Simulation summary

## tetragonal Zr₂CrNiIr₂Al₂ (No. 115)
r²SCAN results
electrons per atom (filled shells, Zr 4d): 3.2
band centre from the Fermi level (filled shells, Zr 4d): -3.16 eV
electrons per atom (filled shells, Cr 3d): 5.0
band centre from the Fermi level (filled shells, Cr 3d): -2.47 eV
electrons per atom (filled shells, Ni 3d): 8.8
band centre from the Fermi level (filled shells, Ni 3d): -2.46 eV

## monoclinic Y₆As₂TeSe₃ (No. 12)
r2SCAN+rVV10 results
electrons per atom (filled shells, Y 4d): 2.1
electrons per atom (filled shells, As 4s): 1.5
band centre from the Fermi level (filled shells, As 4s): -11.62 eV
electrons per atom (filled shells, As 4p): 3.9
band centre from the Fermi level (filled shells, As 4p): -3.49 eV
electrons per atom (filled shells, Te 5s): 1.6

## GdCuZn2 (Cmcm)
r²SCAN results
electrons per atom (filled shells, Gd 5d): 2.8
band centre from the Fermi level (filled shells, Gd 5d): -2.29 eV
electrons per atom (filled shells, Gd 4f): 7.1
band centre from the Fermi level (filled shells, Gd 4f): -5.33 eV
electrons per atom (filled shells, Cu 3d): 9.7
band centre from the Fermi level (filled shells, Cu 3d): -3.36 eV

## triclinic Bi₂CuIrO₆ (No. 2)
r2SCAN+U results
electrons per atom (filled shells, Bi 6s): 1.8
band centre from the Fermi level (filled shells, Bi 6s): -9.41 eV
electrons per atom (filled shells, Bi 6p): 1.3
band centre from the Fermi level (filled shells, Bi 6p): -4.94 eV
electrons per atom (filled shells, Cu 3d): 9.4
band centre from the Fermi level (filled shells, Cu 3d): -3.96 eV

## rhombohedral InTaCl₆ (No. 166)
r2SCAN+rVV10 results
electrons per atom (filled shells, In 5s): 2.0
band centre from the valence band top (filled shells, In 5s): -1.52 eV
electrons per atom (filled shells, In 5p): 0.6
electrons per atom (filled shells, Ta 5d): 3.2
electrons per atom (filled shells, Cl 3p): 5.3
band centre from the valence band top (filled shells, Cl 3p): -2.19 eV

## Tb2O3 (P-3m1)
r²SCAN results
electrons per atom (filled shells, Tb 5d): 1.2
band centre from the valence band top (filled shells, Tb 5d): -2.35 eV
electrons per atom (filled shells, O 2p): 4.9
band centre from the valence band top (filled shells, O 2p): -1.67 eV

## tetragonal CeCdSn₂ (No. 123)
r²SCAN results
electrons per atom (filled shells, Sn 5s): 1.5
band centre from the Fermi level (filled shells, Sn 5s): -7.19 eV
electrons per atom (filled shells, Sn 5p): 2.7
band centre from the Fermi level (filled shells, Sn 5p): -2.51 eV

## trigonal CsKPdF₆ (No. 156)
r²SCAN results
electrons per atom (filled shells, F 2p): 5.6
band centre from the valence band top (filled shells, F 2p): -2.32 eV

## monoclinic TlHgCdCl₅ (No. 15)
r2SCAN+rVV10 results
electrons per atom (filled shells, Tl 6s): 2.0
band centre from the valence band top (filled shells, Tl 6s): -2.59 eV
electrons per atom (filled shells, Tl 6p): 0.7
electrons per atom (filled shells, Hg 5d): 10
band centre from the valence band top (filled shells, Hg 5d): -5.37 eV
electrons per atom (filled shells, Cd 4d): 10

## Ag3PbCl8 (Cm)
r2SCAN+rVV10 results
electrons per atom (filled shells, Ag 4d): 9.6
band centre from the Fermi level (filled shells, Ag 4d): -3.39 eV
electrons per atom (filled shells, Pb 6s): 2.0
band centre from the Fermi level (filled shells, Pb 6s): -6.25 eV
electrons per atom (filled shells, Pb 6p): 1.3
electrons per atom (filled shells, Cl 3p): 5.4

## orthorhombic Sr₂AuGeSi₂ (No. 69)
r²SCAN results
electrons per atom (filled shells, Si 3p): 3.4
band centre from the Fermi level (filled shells, Si 3p): -3.08 eV

## orthorhombic Rb₂BaSnSb₂ (No. 26)
r2SCAN+rVV10 results
electrons per atom (filled shells, Sn 5p): 2.7
electrons per atom (filled shells, Sb 5s): 1.7
band centre from the valence band top (filled shells, Sb 5s): -8.62 eV
electrons per atom (filled shells, Sb 5p): 4.3
band centre from the valence band top (filled shells, Sb 5p): -1.67 eV

## monoclinic MnNb(PO₄)₂ (No. 11)
r2SCAN+U results
electrons per atom (filled shells, O 2p): 5.0
band centre from the valence band top (filled shells, O 2p): -5.89 eV

## tetragonal RuZnSn₄ (No. 140)
r²SCAN results
electrons per atom (filled shells, Ru 4d): 7.6
band centre from the Fermi level (filled shells, Ru 4d): -2.92 eV
electrons per atom (filled shells, Zn 3d): 10
band centre from the Fermi level (filled shells, Zn 3d): -8.21 eV
electrons per atom (filled shells, Sn 5s): 1.5
band centre from the Fermi level (filled shells, Sn 5s): -7.81 eV

## ScMgAgAu (F-43m)
r²SCAN results
electrons per atom (filled shells, Sc 3d): 2.0
band centre from the Fermi level (filled shells, Sc 3d): -2.06 eV
electrons per atom (filled shells, Ag 4d): 9.8
band centre from the Fermi level (filled shells, Ag 4d): -5.37 eV
electrons per atom (filled shells, Au 5d): 9.7
band centre from the Fermi level (filled shells, Au 5d): -5.07 eV

## C19H14FeNO3Re (P-1)
r2SCAN+rVV10 results
electrons per atom (filled shells, N 2p): 3.4
band centre from the valence band top (filled shells, N 2p): -4.39 eV
electrons per atom (filled shells, H 1s): 0.7
band centre from the valence band top (filled shells, H 1s): -7.14 eV
electrons per atom (filled shells, Re 5d): 5.7
band centre from the valence band top (filled shells, Re 5d): -3.44 eV

## hexagonal Mg₂Cu₃In (No. 194)
r²SCAN results
electrons per atom (filled shells, Cu 3d): 9.8
band centre from the Fermi level (filled shells, Cu 3d): -3.15 eV
electrons per atom (filled shells, In 5s): 1.5
band centre from the Fermi level (filled shells, In 5s): -6.23 eV
electrons per atom (filled shells, In 5p): 3.4
band centre from the Fermi level (filled shells, In 5p): -3.14 eV

## Tl4LaY3Te8 (R-3m)
r2SCAN+rVV10 results
electrons per atom (filled shells, Y 4d): 1.8
electrons per atom (filled shells, Te 5s): 1.7
band centre from the valence band top (filled shells, Te 5s): -11.10 eV
electrons per atom (filled shells, Te 5p): 4.5
band centre from the valence band top (filled shells, Te 5p): -2.59 eV

## cubic LaPt₄Sn (No. 216)
r²SCAN results
electrons per atom (filled shells, La 5d): 2.2
band centre from the Fermi level (filled shells, La 5d): -3.70 eV
electrons per atom (filled shells, La 4f): 0.3
band centre from the Fermi level (filled shells, La 4f): -2.20 eV
electrons per atom (filled shells, Pt 5d): 8.9
band centre from the Fermi level (filled shells, Pt 5d): -3.38 eV

## hexagonal Ti₆AlAs₂ (No. 189)
r²SCAN results
electrons per atom (filled shells, As 4p): 3.9
band centre from the Fermi level (filled shells, As 4p): -4.03 eV

## monoclinic Ba₄Bi₃SbO₁₂ (No. 12)
r²SCAN results
electrons per atom (filled shells, Sb 5s): 0.7
band centre from the valence band top (filled shells, Sb 5s): -8.33 eV
electrons per atom (filled shells, Sb 5p): 1.1
band centre from the valence band top (filled shells, Sb 5p): -5.02 eV
electrons per atom (filled shells, O 2p): 5.2
band centre from the valence band top (filled shells, O 2p): -2.76 eV

## orthorhombic Zr₄Cr₄MnFe₃ (No. 38)
r²SCAN results
electrons per atom (filled shells, Zr 4d): 3.2
band centre from the Fermi level (filled shells, Zr 4d): -1.90 eV
electrons per atom (filled shells, Cr 3d): 5.0
band centre from the Fermi level (filled shells, Cr 3d): -2.08 eV
electrons per atom (filled shells, Mn 3d): 5.7
band centre from the Fermi level (filled shells, Mn 3d): -2.38 eV

## monoclinic C₅H₄N₂O₅Sr (No. 14)
r2SCAN+rVV10 results
electrons per atom (filled shells, C 2p): 2.4
band centre from the valence band top (filled shells, C 2p): -5.05 eV
electrons per atom (filled shells, O 2p): 4.8
band centre from the valence band top (filled shells, O 2p): -2.91 eV
electrons per atom (filled shells, N 2p): 3.3
band centre from the valence band top (filled shells, N 2p): -4.60 eV

## monoclinic Y₄SnTeSe₂ (No. 10)
r2SCAN+rVV10 results
electrons per atom (filled shells, Y 4d): 2.1
band centre from the Fermi level (filled shells, Y 4d): -3.28 eV
electrons per atom (filled shells, Sn 5s): 1.3
band centre from the Fermi level (filled shells, Sn 5s): -7.64 eV
electrons per atom (filled shells, Sn 5p): 3.2
band centre from the Fermi level (filled shells, Sn 5p): -1.94 eV